- wurtzite GaBi: revPBE elastic modulus C$_{44}$ 16.02 GPa, polycrystalline Poisson's ratio ν (Hill average) 0.261, longitudinal sound speed in the polycrystalline material 2.993 km s⁻¹, polycrystalline shear wave velocity 1.702 km s⁻¹, θ$_{D}$ from elastic constants 172.1 K
- trigonal Zr$_{4}$Al$_{2}$CN [P$\bar{3}$m1]: PET-OMat-S (machine-learned potential) elastic modulus C$_{44}$ 87.85 GPa, polycrystalline Poisson's ratio ν (Hill average) 0.226, longitudinal sound speed in the polycrystalline material 6.564 km s⁻¹, polycrystalline shear wave velocity 3.906 km s⁻¹, θ$_{D}$ from elastic constants 500.9 K
- hexagonal TiNbN$_{2}$ [P$\bar{6}$m2]: PET-OMAD-S (machine-learned potential) elastic modulus C$_{44}$ 120.5 GPa, polycrystalline Poisson's ratio ν (Hill average) 0.274, longitudinal sound speed in the polycrystalline material 8.105 km s⁻¹, polycrystalline shear wave velocity 4.524 km s⁻¹, θ$_{D}$ from elastic constants 699.2 K
- rhombohedral SrHgBr$_{3}$ [R3c]: PET-MAD-S 1.6 (machine-learned potential) elastic modulus C$_{44}$ 10.42 GPa
- trigonal TiSiC$_{2}$ [P3m1]: MACE-MPA-0 (machine-learned potential) elastic modulus C$_{44}$ 52.78 GPa
- trigonal Hg$_{8}$S$_{5}$Se$_{3}$ [P3m1]: PET-OMat-S (machine-learned potential) elastic modulus C$_{44}$ 13.39 GPa
- tetragonal CuZn$_{4}$O$_{5}$ [I$\bar{4}$m2]: SevenNet-0 (machine-learned potential) elastic modulus C$_{44}$ 50.52 GPa, polycrystalline Poisson's ratio ν (Hill average) 0.394, longitudinal sound speed in the polycrystalline material 5.581 km s⁻¹, polycrystalline shear wave velocity 2.333 km s⁻¹, θ$_{D}$ from elastic constants 340.6 K
- rhombohedral Hf$_{3}$PtS$_{8}$ [R$\bar{3}$m]: PET-MAD-S 1.6 (machine-learned potential) elastic modulus C$_{44}$ 20.09 GPa, polycrystalline Poisson's ratio ν (Hill average) 0.255, longitudinal sound speed in the polycrystalline material 3.675 km s⁻¹, polycrystalline shear wave velocity 2.108 km s⁻¹, θ$_{D}$ from elastic constants 247.7 K
- hexagonal MoSiC$_{2}$ [P6$_{3}$mc]: PET-OMat-S (machine-learned potential) elastic modulus C$_{44}$ 58.25 GPa
- trigonal CeCuSnH [P$\bar{3}$m1]: SevenNet-l3i5+D3(BJ) (machine-learned potential) elastic modulus C$_{44}$ 45.00 GPa, polycrystalline Poisson's ratio ν (Hill average) 0.333, longitudinal sound speed in the polycrystalline material 4.051 km s⁻¹, polycrystalline shear wave velocity 2.027 km s⁻¹, θ$_{D}$ from elastic constants 261.6 K
- fcc Pt: r2SCAN meta-GGA elastic modulus C$_{44}$ 66.63 GPa; vs experiment: C44 77 GPa (fcc)
- trigonal CN$_2$Nb$_2$W [P3m1]: SevenNet-0 (machine-learned potential) elastic modulus C$_{44}$ 104.8 GPa, polycrystalline Poisson's ratio ν (Hill average) 0.305, longitudinal sound speed in the polycrystalline material 6.480 km s⁻¹, polycrystalline shear wave velocity 3.429 km s⁻¹, θ$_{D}$ from elastic constants 511.3 K